Mg-Y-Ni-Cu compound MgYNiCu (F-43m, no. 216), at the lattice parameters of MgScNiCu by DFT-PBEsol → density of states within about 0.2 eV of the Fermi level 0.578 states/eV per atom, mean Fermi velocity 5.696 10⁵ m/s, largest spin moment on one atom 0.000 μB, Drude plasma energy (mean over directions) 5.633 eV, resistivity times mean free path, ρλ (mean over directions) 9.419 10⁻¹⁶ Ω m²
ordered Sr0.5Ca0.5 (R-3m, no. 166), at the lattice parameters of BaCa by r2SCAN+D3(BJ) → density of states within about 0.2 eV of the Fermi level 1.271 states/eV per atom, mean Fermi velocity 3.987 10⁵ m/s
BaAsF (Cmcm, no. 63), ε_biax = +2% in the (001) plane, all other strains zero by SG4 (remark: doubtful) → density of states within about 0.2 eV of the Fermi level 0.164 states/eV per atom
lanthanum iron antimonide LaFeSb2 (P4/nmm, no. 129) by DFT-PBEsol (remark: not the ground state; doubtful) → density of states within about 0.2 eV of the Fermi level 0.736 states/eV per atom
Sc-Co-In compound Sc3CoIn2 (P4/mmm, no. 123) by PBEsol+SOC → density of states within about 0.2 eV of the Fermi level 0.525 states/eV per atom, largest spin moment on one atom 0.813 μB, largest orbital moment on one atom, in size 0.040 μB
tantalum selenide Ta2Se3 (P21/m, no. 11), biaxially strained by -3% in the (010) plane by DFT-PBEsol → density of states within about 0.2 eV of the Fermi level 0.398 states/eV per atom, energy relative to the unstrained cell 23.38 meV/atom, mean in-plane stress, positive in tension -6.613 GPa
niobium boride Nb2B (R3m, no. 160) by MS-B86bl → density of states within about 0.2 eV of the Fermi level 0.735 states/eV per atom
MnP-type NiSi (Pnma), +2.25% uniaxial strain along [010] by HISS → density of states within about 0.2 eV of the Fermi level 0.162 states/eV per atom, energy relative to the unstrained cell 2.994 meV/atom, uniaxial stress, positive in tension 3.167 GPa
Ti-Pt compound Ti3Pt4 (I4/mmm, no. 139), uniaxially strained by -0.8% along [100] by DFT-r2SCAN → density of states within about 0.2 eV of the Fermi level 0.710 states/eV per atom, energy relative to the unstrained cell 0.273 meV/atom, uniaxial stress, positive in tension -0.652 GPa
AlB3P2As2 (P3m1, no. 156), biaxially strained by +1% in the (0001) plane by DFT-PBEsol → density of states within about 0.2 eV of the Fermi level 0.173 states/eV per atom, energy relative to the unstrained cell 1.577 meV/atom, mean in-plane stress, positive in tension 2.193 GPa
Ta2SiC (P63/mmc, no. 194) by HLE17 → density of states within about 0.2 eV of the Fermi level 0.343 states/eV per atom
HfTiSe2Te2 (Pm, no. 6) by OFR2 → density of states within about 0.2 eV of the Fermi level 0.300 states/eV per atom
Mg2IrPtCu4 (I4/mmm) by HSEsol → density of states within about 0.2 eV of the Fermi level 0.207 states/eV per atom
titanium iridium phosphide TiIr5P (P4/mmm, no. 123) by DFT-PBEsol → density of states within about 0.2 eV of the Fermi level 0.512 states/eV per atom, shear modulus (Hill average) 163.1 GPa, Young's modulus (Hill average) 416.8 GPa, elastic constant C11 497.7 GPa, elastic constant C12 223.2 GPa, elastic constant C13 215.3 GPa
Hf-Cr compound HfCr2 (Fd-3m, no. 227) by AM05 → density of states within about 0.2 eV of the Fermi level 0.573 states/eV per atom
In2GaBSb2P2 (Pmm2) by DFT-HSE06 → density of states within about 0.2 eV of the Fermi level 0.063 states/eV per atom
Hf2MnRh (P4/mmm), -0.8% uniaxial strain along [110] by DFT-r2SCAN → density of states within about 0.2 eV of the Fermi level 0.251 states/eV per atom, mean Fermi velocity 4.365 10⁵ m/s, energy relative to the unstrained cell 0.684 meV/atom, uniaxial stress, positive in tension -1.675 GPa
AgPt (P4/nmm) by MS1 → density of states within about 0.2 eV of the Fermi level 0.894 states/eV per atom, mean Fermi velocity 3.980 10⁵ m/s
Ni-Cu-Al compound Ni2CuAl5 (Pm, no. 6) by DFT-HSE06 → density of states within about 0.2 eV of the Fermi level 0.283 states/eV per atom
L21 ScNi2In by LAK → density of states within about 0.2 eV of the Fermi level 0.631 states/eV per atom, mean Fermi velocity 4.867 10⁵ m/s
La2MgZnN (P4/mmm) by DFT-PBEsol → density of states within about 0.2 eV of the Fermi level 0.724 states/eV per atom
Ta4N3 (I4/mmm), +2.4% uniaxial strain along [001] by TM → density of states within about 0.2 eV of the Fermi level 0.298 states/eV per atom
AgErS2 (R-3m) by WC → density of states within about 0.2 eV of the Fermi level 3.954 states/eV per atom, mean Fermi velocity 0.327 10⁵ m/s, spin polarisation near the Fermi level -95.17 %, largest spin moment on one atom 2.619 μB
Ti-Ag compound Ti2Ag (I4/mmm, no. 139), uniaxially strained by -1% along [001] by DFT (LDA) → density of states within about 0.2 eV of the Fermi level 0.692 states/eV per atom, mean Fermi velocity 3.267 10⁵ m/s
Nb4C2SeSTe2 (Cm), +1.5% biaxial strain in the (100) plane, other dimensions held by rVV10 → density of states within about 0.2 eV of the Fermi level 0.213 states/eV per atom, energy relative to the unstrained cell 6.727 meV/atom, mean in-plane stress, positive in tension 3.747 GPa
lanthanum aluminum silicide LaAlSi2 (P-3m1, no. 164) by DFT-r2SCAN → density of states within about 0.2 eV of the Fermi level 0.288 states/eV per atom
Sc2ZrO (P63/mmc) by DFT-HSE06 → density of states within about 0.2 eV of the Fermi level 0.610 states/eV per atom
zirconium nitride Zr4N (Pm-3m, no. 221) by DFT (LDA) → density of states within about 0.2 eV of the Fermi level 0.763 states/eV per atom
scandium palladium germanide ScPdGe (P-62m, no. 189) by DFT-HSE06 → density of states within about 0.2 eV of the Fermi level 0.435 states/eV per atom
Hf-Sc-Zn compound HfScZn2 (Fm-3m, no. 225) by DFT-HSE06 → density of states within about 0.2 eV of the Fermi level 0.554 states/eV per atom, mean Fermi velocity 3.830 10⁵ m/s, shear modulus (Hill average) 57.17 GPa, Young's modulus (Hill average) 143.3 GPa, elastic constant C11 135.9 GPa, elastic constant C12 77.36 GPa
Ti-Al compound Ti4Al3 (P6/mmm, no. 191), [1-100]–[0001] shear strain: +4.5% by DFT-PBEsol → density of states within about 0.2 eV of the Fermi level 0.608 states/eV per atom, energy relative to the unstrained cell 9.204 meV/atom, shear stress 4.070 GPa
Lu4SnC2Sb (P-6m2, no. 187) by BEEF-vdW → density of states within about 0.2 eV of the Fermi level 0.326 states/eV per atom